{"compound": "t-ZrO2 (101) slab in vacuum (P42/nmc, 8 cation layers)", "system": "indexed on a 3.6 × 3.6 × 5.2 Å cell, in-plane lattice relaxed, with areas as cut, bare", "method": "one-shot HSE06 on r²SCAN+rVV10 orbitals and geometries", "remark": "this method missed its lab check; the k-mesh can miss a band edge", "ionization energy from the bulk VBM averaged over both surfaces [eV]": 8.36}
{"compound": "a free-standing (011) film of 6 cation layers cut from polar orthorhombic (Pca21) Hf0.5Zr0.5O2", "system": "polar axis c, Hf and Zr in alternate planes, bare", "method": "one-shot HSE06 on r²SCAN+rVV10 orbitals and geometries", "remark": "not checked against measurements; it may have no barrier to the lower form; only metastable; the k-mesh can miss a band edge", "ionization energy (IE) of the surface toward which the polarization points [eV]": 6.44, "IP on the negative side of the polarization [eV]": 7.12, "depth of the conduction band minimum below the vacuum level of the positive polar face [eV]": 1.85, "E_ea (negatively polarised face) [eV]": 2.53, "calculated band gap (counting any surface states) [eV]": 4.59}
{"compound": "t-HfO2 (110) slab in vacuum (P42/nmc, 6 cation layers)", "system": "indexed on a 3.6 × 3.6 × 5.2 Å cell, at +1.5% biaxial strain, bare, held to its symmetry", "method": "one-shot HSE06 on r²SCAN+rVV10 orbitals and geometries", "remark": "not checked against measurements; keeps its phase only while its symmetry is held; the k-mesh can miss a band edge", "two-surface average ionization energy (IE) [eV]": 8.06, "EA (average of both surfaces) [eV]": 3.02, "calculated band gap (counting any surface states) [eV]": 5.03}